First-principles data

[HSE06] MgNiSi₃ (I4mm, No. 107): N(E) within ~0.4 eV of E_F = 0.283 states/eV per atom